We ran DFT-HSE06 on NaInSb (P1) and found that its theoretical max. energy gap near E_F is 0.264 eV and its theoretical electronic gap between occupied and empty levels is 0.264 eV.
When the (010) surface of Ba2Zn2PAsO (Cm) (4.0 Å film) is calculated with DFT-PBEsol, the surface energy σ is 0.84 J/m².
We ran r²SCAN-L on the (10-11) surface of PdAg3 (P63/mmc) (10.1 Å film) (remark: doubtful: it includes the strain energy of another functional's geometry) and found that its surface energy σ is 1.08 J/m².
When a neutral H interstitial defect in rhombohedral Al3Cu4 (R-3) (supercell size: 28 atoms, chemical potential limit: Al-rich) is calculated with DFT-HSE06 (remark: doubtful: it includes the strain energy of another functional's geometry), the defect formation enthalpy ΔH_f is 1.44 eV.